DFT results

HgZnSeS [R3m], 2 + 2 superlattice
functional: MACE-MPA-0 (machine-learned potential)
volume: 25.3 Å³ per atom

ordered Mo0.5W0.5SSe [P3m1, No. 156], 2/2 SL
functional: PBE+D3(BJ)
density: 7.500 g/cm³
mean distance to the nearest neighbour: 2.468 Å
lattice constant a: 3.212 Å
lattice constant c: 24.86 Å
mean distance from Mo to its 6 nearest neighbours: 2.465 Å
mean distance from W to its 6 nearest neighbours: 2.472 Å

ordered Mg0.25Cd0.5Zn0.25Te [Cm, No. 8]
functional: PET-OMat-S (machine-learned potential)
shear modulus (Hill average): 14.22 GPa
Young's modulus (Hill average): 37.69 GPa
Poisson's ratio (Hill average): 0.326
longitudinal speed of sound in a polycrystal: 3.310 km/s
transverse speed of sound in a polycrystal: 1.683 km/s
elastic Debye temperature: 173.2 K

ordered In0.25Ga0.25Al0.5P [Pm, No. 6], 1/1 SL
functional: GFN1-xTB (tight binding)
volume: 22.7 Å³ per atom

ordered InNa0.5Li0.5O [P4/mmm, No. 123], 1/1 SL
functional: DFT-PBEsol
remark: doubtful: the k-mesh, or the interpolation on it, may be too coarse
density of states within about 0.4 eV of the Fermi level: 0.209 states/eV per atom

In2Ga2P2SbAs [Pmm2], 3 + 3 superlattice
functional: DFT-PBE
volume: 26.6 Å³ per atom

PbSnSSe [P4/mmm, No. 123]
functional: DFT (LDA)
formation energy: -0.51 eV per atom

GeBiSbSe4, sheet
functional: DFT (LDA)
remark: doubtful
work function: 5.20 eV

PtSSe, two-dimensional (2D) nanosheet, 2L, θ = 180°, Se atop S
functional: PBE+D3(BJ)
theoretical smallest direct gap: 1.028 eV

CoNiAs2 [P-3m1]
functional: DFT-PBE
density of states within about 0.4 eV of the Fermi level: 0.684 states/eV per atom

ordered PbSi0.5Ge0.5C2 [P3m1, No. 156], 1/1 SL
functional: GW (G₀W₀@PBEsol)
theoretical band gap: 0.82 eV

ordered AlSb0.5As0.5 [Pca2_1, No. 29], 2/2 SL
functional: PET-OMat-S (machine-learned potential)
formation energy: -0.30 eV per atom